Simulation summary

Within DFT-HSE06, the (11-20) facet of MgSc2O (magnesium scandium oxide) in R3m, rhombohedral (8.0 Å thick film) is found to have a calculated E_g of 0.00 eV. Within DFT-PBEsol, the (11-20) facet of SrAuP (strontium gold phosphide) in P6_3/mmc, hexagonal (8.6 Å thick film) is found to have a calculated E_g of 0.46 eV. The (11-20) facet of BaSrCl4 (barium strontium chloride) in R-3m, rhombohedral (5.0 Å thick film) was studied in rMS-RPBEl, where its calculated E_g equals 5.52 eV. Within GW (G0W0@r2SCAN), Li2GeF6 in P42/mnm is found to have a calculated E_g of 11.36 eV.